First-principles data

ordered Sn0.4Si0.6 [I-4m2, tetragonal] / HISS / calculated maximum gap around the Fermi energy: 0.786 eV / calculated gap between the highest occupied and lowest unoccupied levels: 0.786 eV
InS [R-3m, rhombohedral], free-standing 2D crystal, 3 layers / rVV10 / m_h* (harmonic average over directions): 2.656 m_e
In6N5As [P31m, trigonal] / r²SCAN+D4 / calculated gap between the highest occupied and lowest unoccupied levels: 0.000 eV
MoCu2Se4 [I-42m, tetragonal] / r²SCAN+rVV10 / unit cell dimension a: 5.502 Å / lattice parameter c: 10.73 Å
ordered Zn0.2Cd0.2Hg0.6S0.4Te0.6 [Pm, monoclinic] / PET-OMat-S+D3(BJ) (machine-learned potential) / formation energy: -0.26 eV atom⁻¹
InLi2RbCl6 [R-3, rhombohedral] / DFT (PBEsol) / elastic constant C33: 25.09 GPa / elastic constant C44: 5.33 GPa / Poisson's ratio from the Hill-averaged bulk and shear moduli: 0.280 / longitudinal sound velocity v_l (polycrystalline): 3.241 km/s / transverse wave speed c_T in a polycrystalline solid: 1.792 km/s / Debye temperature from elastic constants: 197.4 K
Cs2PdAuO4 [Amm2] / PBEsol+DMFT / largest long-lived d-shell local moment in the paramagnetic state: 0.931 μ_B / largest instantaneous d-electron local moment: 1.254 μ_B
ordered Hf0.625Ti0.375C [P1, triclinic], neutral Ti_Hf (site 3 of 5), 48-atom cell, from the pure elements / r²SCAN+SOC (remark: doubtful: it includes the strain energy of another functional's geometry) / E_f: 0.37 eV
CdO [P6_3/mmc, hexagonal], (11-20) surface, 9.6 Å film / DFT (PBEsol) / γ_surf: 0.86 J/m2; vs expt.: CdO (Fm-3m): mean surface energy = 0.5 J/m² (rough surface enthalpy from heat of dissolution of powder, heat of solution calorimetry)
ordered TaW0.5Mo1.5N2 [P4mm, tetragonal], C_N (site 2 of 4), 1 in 16 / DFT (PBEsol) / ΔE_sub: 1.20 eV
Pd2Ge2S4TeSe [Cm] / r²SCAN+rVV10 / cell volume per atom: 23.4 A^3/atom
Cr2Rh3 [I4/mmm] / optB86b-vdW / D(E) averaged from about 0.4 eV below to about 0.4 eV above E_F: 1.088 states/eV per atom
Cu2ZnSnS4 [I-4], Te substituting for Zn, 1 in 4 / DFT (PBEsol) / calculated gap between the highest occupied and lowest unoccupied levels: 0.123 eV
TlYP2Se6 [P2_1, monoclinic], neutral V_Se (site 2 of 6), 40-atom cell, from the pure elements / hybrid DFT (HSE06) (remark: doubtful: it includes the strain energy of another functional's geometry) / E_f: 0.76 eV
AuKSe [Cmcm, orthorhombic], (010) surface, 4.1 Å film / optPBE-vdW / E_vac − E_CBM: 2.32 eV
ScRuGa5 [P4/mmm], Hf substituting for Sc, 1 in 4 / DFT (PBEsol) / D(E) averaged from about 0.4 eV below to about 0.4 eV above E_F: 0.358 states/eV per atom